First-principles data

Task: estimate the RPBE result for Re at the Σ5 (210)/[001] symmetric tilt GB in body-centred cubic W (Γ = 1/0.90 atoms/nm²) (remark: only its sign in r2SCAN was checked against measurements).
Answer: change in ideal work of separation per segregant atom, Rice-Wang thermodynamic model, segregant at its most favourable site on either fracture surface (negative if embrittling) 0.05 eV

Task: estimate the G0W0@ωB97X-D3(BJ)//ωB97X-D3(BJ) result for gaseous TaCl5(SMe2) (name: pentachloro(dimethyl sulfide)tantalum) (remark: not checked against measurements).
Answer: binding energy of occupied level 1 counted down from the HOMO, degenerate levels counted once 10.3 eV, binding energy of occupied level 2 counted down from the HOMO, degenerate levels counted once 10.6 eV, binding energy of occupied level 3 counted down from the HOMO, degenerate levels counted once 11.3 eV, binding energy of occupied level 4 counted down from the HOMO, degenerate levels counted once 11.8 eV, binding energy of occupied level 5 counted down from the HOMO, degenerate levels counted once 12.6 eV and binding energy of occupied level 6 counted down from the HOMO, degenerate levels counted once 13.0 eV

Task: estimate the PBEsol on r2SCAN geometries result for substitutional iridium on the carbon site in ZrC (#225) (remark: not checked against measurements).
Answer: heat of solution of iridium (references: bulk Ir, diamond-phase carbon) 5.12 eV

Q: What does r2SCAN give for Ge (Fd-3m) with V on 0.781% of the Ge sites (3.4×10²⁰ cm⁻³) (periodic array of neutral dopants, at the undoped r2SCAN lattice, no spin-orbit coupling, conduction band edge taken at L) (remark: not checked against measurements; the band edge that is followed isn't the host's outermost in this method)?
A: The calculated intrinsic band gap of the host material is 0.448 eV.

Q: What does transition-state theory on r2SCAN+rVV10 give for the reaction O-La(iPrCp)2* + O3 → O-La(iPrCp)(iPrCpO3)* (oxidant's insertion; following O-H* + La(iPrCp)3 → O-La(iPrCp)2* + iPrCpH; the grafted La is bonded to two O and two OH of the surface) on α-cristobalite SiO2(101) with 4.9 single silanols per nm² (1.63 nm² cell) (remark: not checked against measurements; a barrierless path may exist; a higher saddle may lie on the way; an electron probably moves on adsorption; one determinant describes ozone poorly; the reference surface relaxed to a lower form; the surface has already gained unpaired spins)?
A: The log10[k(100 °C)/s⁻¹], starting from the adsorbed state is -0.1, the log10[k(200 °C)/s⁻¹], starting from the adsorbed state is 2.4, the log10[k(300 °C)/s⁻¹], starting from the adsorbed state is 4.1 and the log10[k(400 °C)/s⁻¹], starting from the adsorbed state is 5.3.

Q: What does r2SCAN on HSE06 geometries give for substitutional indium on the zinc site complexed with substitutional nitrogen on the oxygen site in ZnO (charge +1, spin 1/2, about C1 symmetry, nucleus: Zn with 3 O at 1.95 to 1.99 Å and 1 N at 1.99 Å, 1.99 Å from the atom with the most spin)?
A: The C_Q(⁶⁷Zn) is -9.20 MHz and the spin density integrated over the atom's Voronoi cell is 0.031 electrons.

Q: What does r2SCAN give for an O atom (bonded to 3 Ga; to 2 Ga and 1 Zn without the defect; 3.95 Å from the defect) at interstitial H (charge +1; as a hydroxyl; nearest metals Ga at 2.5 Å, Ga at 2.6 Å, Ga at 2.6 Å, Ga at 2.7 Å and Ga at 3.3 Å) in amorphous GaZnO_x (Ga/Zn = 5/1) (remark: such values missed their lab check; a learned potential made the glass; includes a lasting rearrangement of the glass)?
A: The ¹⁷O quadrupole coupling constant (C_Q) is 5.15 MHz and the quadrupolar asymmetry is 0.27.

Q: What does PBEsol on r2SCAN geometries give for an interstitial Sc atom in porous organosilicate glass (SiCOH) with two methyls per three Si atoms (in charge state +2, E_F = (E_VBM + E_CBM)/2, averaged over the most favourable site per cell) (remark: not checked against measurements; the glass is a bond-switching model)?
A: The solution energy referenced to bulk Sc is 1.19 eV and the solution energy relative to a free Sc atom is -3.34 eV.

Q: What does ωB97M-V/SMD//B3LYP-D4 with 12 explicit outer waters plus a DLPNO-CCSD(T) correction found without them give for the aqueous equilibrium [Sc(NO3)(H2O)5]²⁺ ⇌ [Sc(NO3)(OH)(H2O)4]⁺ + H⁺ (ligand, in any protonation state: nitrate) (remark: the same calculation in ωB97M-V/SMD missed its lab check; the method's mean absolute error on like measurements is 1.9 log units; a species may have a lower form)?
A: The acid dissociation exponent at 25 °C is 6.2.

Q: What does HSE06 give for an N dangling bond (backed by two Si) with Se in place of the N near the interface of nitrided SiO2 on Si0.75Ge0.25(110) strained to Si (depth in Si0.75Ge0.25 = 0.2 Å, relative to interface 2) (remark: one site in one model; shallow levels aren't counted)?
A: The equilibrium defect charge state across the full band gap of Si0.75Ge0.25 is 0.00 e.

Q: What does ωB97X-D3(BJ) give for RhCl(PF3) + HF → RhHClF(PF3) (gas phase, oxidative addition)?
A: The entropy change from separated reactants to the triplet-path TS at 298 K and 1 bar is -109.1 J/(mol K) and the vibrational zero-point energy of the triplet transition state relative to that of the isolated reactants is -5.6 kJ/mol.

Q: What does HSE06 on r2SCAN geometries give for an O atom (bonded to 2 Ga and 1 Zn; 3.51 Å from the defect) at an O vacancy (charge +2; the missing O was bonded to 2 Ga and 1 Zn; nearest metals Ga at 2.0 Å, Zn at 2.1 Å, Zn at 2.7 Å, Ga at 3.2 Å and Ga at 3.2 Å) in amorphous In-Ga-Zn oxide (In:Ga:Zn = 2:3:1) (remark: such values missed their lab check; a learned potential made the glass; includes a lasting rearrangement of the glass)?
A: The ¹⁷O quadrupole coupling constant (C_Q) is 5.25 MHz.